Simulation summary

According to DFT (r2SCAN), BaSrBi2S5 (Cm) (+3.6% shear strain between [100] and [010]) has a mean distance to the closest neighbouring atom of 2.812 Å, a shortest center-to-vertex distance in the Sr coordination polyhedron of 2.990 Å and a longest Sr–X distance (X = first-shell neighbor) of 3.334 Å.

According to DFT-PBEsol, calcite-type GaBO₃ (+1.6% [0001] uniaxial strain, lateral dimensions fixed) has a mean distance to the closest neighbouring atom of 1.509 Å, a shortest center-to-vertex distance in the O coordination polyhedron of 1.384 Å and a longest O–X distance (X = first-shell neighbor) of 1.384 Å.

At the DFT (r2SCAN) level, rhombohedral In₃AlP₃As (R3m, No. 160) (keeping the In₃AlP₃Sb lattice) shows a mean distance to the closest neighbouring atom of 2.517 Å and a ⟨d_NN⟩ (As site, 4-fold coordination) of 2.622 Å.

According to DFT-PBEsol, hexagonal Gd₂O₃ ([11̄00], [0001] shear strain component = +2.25%) has a mean distance to the closest neighbouring atom of 2.293 Å, a shortest center-to-vertex distance in the Gd coordination polyhedron of 2.227 Å and a longest Gd–X distance (X = first-shell neighbor) of 2.620 Å.